With r²SCAN, we obtain for Co5Pt7 (Cm, no. 8) a magnetization M of 1.05 μB per atom.
With r2SCAN+U+rVV10, we obtain for RbV4Cl11 (Pmma, no. 51) a magnetization M of 0.62 μB per atom.
Calculations on K3AcNp2Te6 (C2/m, no. 12) with r2SCAN+rVV10 yield a magnetization M of 0.67 μB per atom.
With r²SCAN, we obtain for Ag3Sc3NpS8 (R-3m, no. 166) a magnetization M of 0.20 μB per atom.
Calculations on NbMnRuAl (F-43m) with r²SCAN yield a magnetization M of 0.00 μB per atom.
With r²SCAN, we obtain for NaCu3VS4 (P-43m, no. 215) a magnetization M of 0.11 μB per atom.
Calculations on Gd3Ni6Al2 (Im-3m, no. 229) with r²SCAN yield a magnetization M of 2.04 μB per atom.
Calculations on (NH4)2Cu(PO3F)2·2H2O (C2/m, no. 12) with r2SCAN+rVV10 yield a magnetization M of 0.00 μB per atom.
With r²SCAN, we obtain for TiMnFeSi (F-43m, no. 216) a magnetization M of 0.25 μB per atom.
Calculations on PuMg2Bi2 (P-3m1, no. 164) with r2SCAN+rVV10 yield a magnetization M of 1.20 μB per atom.
Calculations on Fe5Pd6Au (Immm) with r²SCAN yield a magnetization M of 1.51 μB per atom.
Calculations on NiTeSe (Pmn21) with r²SCAN yield a magnetization M of 0.00 μB per atom.
With r2SCAN+U, we obtain for Li4AlCr3O8 (P2/m) a magnetization M of 0.00 μB per atom.
With r²SCAN, we obtain for Ba6SrMg (I4/mmm) a magnetization M of 0.00 μB per atom.
Calculations on La7Co4InGe12 (P4/m, no. 83) with r²SCAN yield a magnetization M of 0.00 μB per atom.
Calculations on Tl4MnCl6 (P4/mnc) with r2SCAN+U+rVV10 yield a magnetization M of 0.00 μB per atom.
Calculations on Eu3UO7 (P-1) with r²SCAN yield a magnetization M of 1.73 μB per atom.
Calculations on Ni3Zn (I4/mmm, no. 139) with r²SCAN yield a magnetization M of 0.39 μB per atom.
Calculations on Rb4VSe4 (P4_2/nmc, no. 137) with r2SCAN+rVV10 yield a magnetization M of 0.11 μB per atom.
With r2SCAN+U, we obtain for K2Mn3(SO4)3(OH)2·2H2O (Cmc2_1, no. 36) a magnetization M of 0.17 μB per atom.
With r2SCAN+U, we obtain for Na2MnIn2O6 (C2/m) a magnetization M of 0.00 μB per atom.
With r2SCAN+U, we obtain for CaAc2CoO6 (P2_1/c, no. 14) a magnetization M of 0.00 μB per atom.
Calculations on Cs2K2IrO6 (C2/m, no. 12) with r²SCAN yield a magnetization M of 0.00 μB per atom.
Calculations on Ca4Mn3AlO10 (Pm) with r2SCAN+U yield a magnetization M of 0.22 μB per atom.